First-principles data

Crystal; Symmetry; Case; Theory; Density of states N(E) averaged over approximately EF ± 0.2 eV [states/eV per atom]
(101̄0)-oriented Mg₃La₃Ir₂Au surface; P6̄2m; 13.1 Å thin film; r²SCAN; 0.603
(0 0 1)-oriented Y₂Ta₂C₃ surface; C2/m; 5.4 Å thin film; HSE; 0.440
(1 0 0)-oriented VIr₈ surface; I4/mmm; 8.1 Å thin film; HSE; 0.670
(0 1 0)-oriented RhNi₃Si₂ surface; Pmc2₁; 20.7 Å thin film; HISS; 0.170